First-principles data

At the HSE level, Sr<sub>2</sub>NbN<sub>3</sub> (space group C2/c) shows a heat of formation of -1.12 eV/atom.
According to r²SCAN, Pr<sub>10</sub>Si<sub>6</sub>O<sub>20</sub>(CN<sub>2</sub>)N<sub>4</sub> (space group P-1) has a theoretical density of 5.61 g cm⁻³ and a formation energy with respect to competing phases of 34 meV/atom.